Q: What does HSE06+BSE give for Cs3Br2I (P-3m1)?
A: The refractive index at 589 nm with excitons is 1.834.

Task: estimate the G0W0+BSE result for NbK2SbO6 (Fm-3m) (on the lattice of K2NbBiO6).
Answer: refractive index at 589 nm with excitons 2.238